inverse perovskite La₃InN, N-site C (C_N), doped with 25% carbon / r²SCAN / DOS within ~0.4 eV of EF 0.472 states/eV per atom
ScRu₂Ge₂ in I4/mmm, Ge-site Ga (Ga_Ge), doped with 25% gallium / LDA / DOS within ~0.4 eV of EF 0.565 states/eV per atom
Pt₂B in Fddd, neutral Pt self-interstitial (Ptᵢ), 24 atoms/cell / LDA / DOS within ~0.4 eV of EF 0.379 states/eV per atom
FeRh4AuGa2 in P4/mmm, neutral Fe-on-Au antisite, 32-atom cell / WC / DOS within ~0.4 eV of EF 0.671 states/eV per atom / spin polarization ratio near the Fermi energy -5.52 % / net spin magnetisation per cell 21.68 μ_B / largest atomic spin magnetic moment 3.179 μ_B
Hf₂CoCu₃Al₂ in P3m1, neutral Hf vacancy (V_Hf) (8-fold site), 32 atoms/cell / optB88-vdW / DOS within ~0.4 eV of EF 0.559 states/eV per atom
RuCuSn4 in Fmmm / r²SCAN+rVV10 / DOS within ~0.4 eV of EF 0.365 states/eV per atom
Sr₂Zn₂GeSn in P6̄m2, Ge-site Si (Si_Ge), 1/4 substitution / optB88-vdW / DOS within ~0.4 eV of EF 0.312 states/eV per atom
FeNiZn₂ in P4/mmm / r²SCAN+rVV10 / DOS within ~0.4 eV of EF 0.484 states/eV per atom / spin polarization ratio near the Fermi energy -37.69 % / largest atomic spin magnetic moment 2.799 μ_B
Heusler NbCo₂Al in Fm3̄m, neutral antisite Co on the Nb sublattice (Co_Nb), 32 atoms/cell / GGA-PBEsol / DOS within ~0.4 eV of EF 0.643 states/eV per atom / spin polarization ratio near the Fermi energy 3.44 % / net spin magnetisation per cell 16.21 μ_B / largest atomic spin magnetic moment 1.448 μ_B
Mn2Fe3Pt2Ni3 in P4mm, Au substituting for Ni (site 2 of 3), 8.33% Au / r²SCAN+rVV10 (remark: not the ground state) / DOS within ~0.4 eV of EF 0.667 states/eV per atom / spin polarization ratio near the Fermi energy -53.95 % / net spin magnetisation per cell 79.78 μ_B / largest atomic spin magnetic moment 4.063 μ_B
Hf₅IrNi₂ in Fmmm, neutral Ir vacancy (V_Ir), 32 atoms/cell / HSE / DOS within ~0.4 eV of EF 0.720 states/eV per atom
γ-Ti3O5 in C2/c, Bi substituting for Ti (site 1 of 2), 1 in 12 / HSE (remark: doubtful: the run may have ended in a false, metastable or unconverged electronic or spin state) / DOS within ~0.4 eV of EF 0.219 states/eV per atom
LaPtAs in P6̄m2 / HSE / DOS within ~0.4 eV of EF 0.237 states/eV per atom
Hf4RhCu in P4/mmm, neutral Cu vacancy, 24-atom cell / mBEEF / DOS within ~0.4 eV of EF 0.732 states/eV per atom
La₂Zn₄SnGe₃ in C222 / HISS / DOS within ~0.4 eV of EF 0.289 states/eV per atom
Hf3Zr2VN6 in P4mm, neutral V vacancy, 48-atom cell / r²SCAN (remark: not the ground state) / DOS within ~0.4 eV of EF 0.257 states/eV per atom / spin polarization ratio near the Fermi energy 3.86 % / net spin magnetisation per cell 5.564 μ_B / largest atomic spin magnetic moment 1.837 μ_B